Compound & System & Method & Remark & Pair binding energy (positive means attraction) for (C$_{\mathrm{O}}$–H$_{\mathrm{i}}$)$^{7+}$ formed from C$_{\mathrm{O}}^{6+}$ + H$_{\mathrm{i}}^{1+}$ [eV] \\
\hline
baddeleyite (ZrO$_{2}$) & C$_{\mathrm{O}}$–H$_{\mathrm{i}}$ complex & HSE06 hybrid DFT & C_O–H_i(+7) may not be converged; C_O(+6) may not be converged & -0.58 \\